Calculated properties

rev-vdW-DF2 run on uncovered (0001) surface of the hexagonal phase of La2O3, ordered monolayer of the phosphonic acid C10H6F17O3P (R-PO(OH)2 → RPO3H* + H*, R = 1H,1H,2H,2H-perfluorodecyl, H* on a surface anion), 2.99 molecules per nm², 2 per cell (remark: not checked against measurements; protons moved, so the layer isn't quite the equation's product; includes a rearrangement of the surface) finished: reaction energy per molecule (from the uncoated surface and the gas, negative if favourable) = -4.23 eV, reaction energy per area (from the uncoated surface and the gas, negative if favourable) = -12.7 eV/nm²
rev-vdW-DF2 run on pristine Au(111), ordered monolayer of the carboxylic acid C7H6O2 (R-COOH → RCOO* + ½ H2, R = phenyl), 3.43 molecules per nm², 1 per cell (remark: not checked against measurements; without the herringbone reconstruction) finished: reaction energy per molecule (from the uncoated surface and the gas, negative if favourable) = 0.09 eV, reaction energy per area (from the uncoated surface and the gas, negative if favourable) = 0.3 eV/nm², work function of the uncoated surface = 5.47 eV
optB88-vdW on rev-vdW-DF2 geometries run on bare RuO2(110), ordered monolayer of the phosphonic acid C12H27O3P (R-PO(OH)2 → RPO3H* + H*, R = dodecyl, H* on a surface anion), 3.4 molecules per nm², 2 per cell (remark: not checked against measurements; r2SCAN+rVV10's magnetism here may be an artefact; a proton has passed between the heads, so the equation gives their average form; without spin, though the layer may be magnetic) finished: reaction energy per molecule (from the uncoated surface and the gas, negative if favourable) = -4.45 eV
optB88-vdW on rev-vdW-DF2 geometries run on bare Co(0001), ordered monolayer of the phosphonic acid C10H6F17O3P (R-PO(OH)2 → RPO3* + H2, R = 1H,1H,2H,2H-perfluorodecyl), 3.81 molecules per nm², 2 per cell (remark: not checked against measurements) finished: reaction energy per molecule (from the uncoated surface and the gas, negative if favourable) = -2.63 eV
BEEF-vdW on rev-vdW-DF2 geometries run on pristine Rh(111), ordered monolayer of the phosphonic acid C18H39O3P (R-PO(OH)2 → RPO3* + H2, R = octadecyl), 4.02 molecules per nm², 1 per cell (remark: not checked against measurements) finished: reaction energy per molecule (from the uncoated surface and the gas, negative if favourable) = -1.53 eV, work function of the uncoated surface = 5.35 eV
r2SCAN+rVV10 on rev-vdW-DF2 geometries run on pristine Pt(111), ordered monolayer of the carboxylic acid C3H6O2 (R-COOH → RCOO* + ½ H2, R = ethyl), 5 molecules per nm², 1 per cell (remark: not checked against measurements) finished: reaction energy per molecule (from the uncoated surface and the gas, negative if favourable) = -0.61 eV, work function of the uncoated surface = 5.84 eV
rev-vdW-DF2 run on bare ZrN(100), ordered monolayer of the carboxylic acid C11H5F17O2 (R-COOH → RCOO* + ½ H2, R = 1H,1H,2H,2H-perfluorodecyl), 2.73 molecules per nm², 2 per cell (remark: not checked against measurements) finished: reaction energy per molecule (from the uncoated surface and the gas, negative if favourable) = -3.57 eV, reaction energy per area (from the uncoated surface and the gas, negative if favourable) = -9.7 eV/nm², work function of the uncoated surface = 2.73 eV
optB88-vdW on rev-vdW-DF2 geometries run on bare (110) surface of NiAl, ordered monolayer of the amine C18H39N (R-NH2 → RNH2*, R = octadecyl), 3.46 molecules per nm², 2 per cell (remark: not checked against measurements) finished: reaction energy per molecule (from the uncoated surface and the gas, negative if favourable) = -2.84 eV
r2SCAN+rVV10 on rev-vdW-DF2 geometries run on pristine Ta(110), ordered monolayer of the alkyne C10H18 (R-C≡CH → RCC* + ½ H2, R = octyl), 5.21 molecules per nm², 2 per cell (remark: not checked against measurements) finished: reaction energy per molecule (from the uncoated surface and the gas, negative if favourable) = -4.72 eV, work function of the uncoated surface = 5.00 eV
r2SCAN+rVV10 on rev-vdW-DF2 geometries run on bare tetragonal SrTiO3(001), TiO2-ended, ordered monolayer of the thiol C8H18S (R-SH → RS* + H*, R = octyl, H* on a surface anion), 3.3 molecules per nm², 1 per cell (remark: not checked against measurements) finished: reaction energy per molecule (from the uncoated surface and the gas, negative if favourable) = -1.74 eV
optB88-vdW on rev-vdW-DF2 geometries run on bare monoclinic ZrO2(001) substrate, ordered monolayer of the alcohol C10H5F17O (R-OH → RO* + H*, R = 1H,1H,2H,2H-perfluorodecyl, H* on a surface anion), 3.73 molecules per nm², 1 per cell (remark: not checked against measurements; the surface may rebuild to a lower form) finished: reaction energy per molecule (from the uncoated surface and the gas, negative if favourable) = -3.07 eV
BEEF-vdW on rev-vdW-DF2 geometries run on pristine Ir(111), ordered monolayer of the phosphonic acid C6H7O3P (R-PO(OH)2 → RPO3* + H2, R = phenyl), 5.24 molecules per nm², 2 per cell (remark: not checked against measurements; a thicker slab probably binds a little more strongly) finished: reaction energy per molecule (from the uncoated surface and the gas, negative if favourable) = -0.49 eV